compound	symmetry	theory	remark	DOS within ~0.2 eV of E_F [states/eV per atom]
AuMg6Sb	Amm2	r²SCAN	doubtful	0.288